DFT results

B3PAsSb [P3m1], -1.5% biaxial strain in the (0001) plane; PET-MAD-S 1.6 (machine-learned potential) (remark: without LO-TO splitting); ω_max(Γ): 808 cm-1
CsNaNb2O6 [Pm]; MACE-MPA-0 (machine-learned potential); wavenumber of the lowest-lying optical phonon at the Brillouin zone centre (negative if imaginary): 69.76 cm-1
TiRu2 [P-6m2]; GGA-PBEsol; volume: 14.1 Å³/atom
Sr3OTe2 [P-3m1]; MS2 (remark: doubtful: it includes the strain energy of another functional's geometry); ΔHf: -1.90 eV atom⁻¹
Cs2AlBr5 [P4/mmm]; GGA-PBEsol; shear modulus (VRH average): 6.92 GPa; VRH-averaged elastic modulus E: 17.26 GPa; elastic constant C11: 20.67 GPa; elastic constant C12: 1.45 GPa; elastic constant C13: 6.95 GPa
fluorosulfuryl azide [Cc], at 0.5 GPa; HSE06+D3(BJ); wavenumber of the lowest-lying optical phonon at the Brillouin zone centre (negative if imaginary): 50.21 cm-1
SrFe2O6 [P-31m], on the lattice of SrRu2O6; TPSS; maximum spin magnetic moment on a single atom: 2.362 μB
Ni2AuCd [P4/mmm], +1% uniaxial strain along [100], other dimensions held; LDA; electronic DOS in a window of about ±0.2 eV centered on the Fermi energy: 0.719 states/eV per atom; mean magnitude of the group velocity on the Fermi surface: 3.530 10⁵ m/s; ΔE vs. the undeformed cell: 1.035 meV/atom; σ_uniaxial (tensile > 0): 2.575 GPa
tellurium [Pm-3m], at 3 GPa; GGA-PBEsol; a: 3.105 Å; mass density: 7.080 g cm⁻³; average nearest-neighbour interatomic distance: 3.105 Å; distance from tellurium to the closest atom in its first coordination shell: 3.105 Å; maximum distance from Te to its first-shell neighbors: 3.105 Å; (V − V0)/V0: -4.457 %; vs experiment: Te (rhombic) at ambient pressure: density = 6.24 g/cm³ (293 K)
ScTlGeI6 [P312]; MGGAC; calculated energy gap: 2.44 eV
Ca3CdO4 [Pmmm]; HSE (remark: doubtful); harmonic average of the effective mass of holes over crystal directions: 1.028 m_0
SrCuGa2Sn [Imm2]; LDA; ΔHf: -0.42 eV atom⁻¹
TaV2W3 [Amm2]; MS-PBEl; calculated energy gap: 0.00 eV
rutile SnO2 [P42/mnm]; PET-OMAD-S+D3(BJ) (machine-learned potential); wavenumber of the lowest-lying optical phonon at the Brillouin zone centre (negative if imaginary): 35.19 cm-1
CsBaSb [P4/nmm]; HSE; effective mass of electrons: 0.27 m_0
Rb2BiOF5 [I4mm]; HSE; volume: 21.3 Å³/atom